RPBE ΔSCF on r2SCAN+rVV10 geometries run on adsorbate-free Rh (111) facet, surface Rh atom (bonded to 9 Rh, and to Cl of the adsorbate; level with the adsorbate-free surface's top heavy atom; one of 6 alike) beside intact adsorbed TiCl4, surface coverage 1.01 nm⁻² (remark: its lab check passed, but had no case like this) finished: core-level Rh 3d5/2 binding energy (from the Fermi level, calibrated to one measured line) = 306.81 eV, core-level Rh 3d5/2 binding-energy shift (relative to the substrate's own line) = -0.41 eV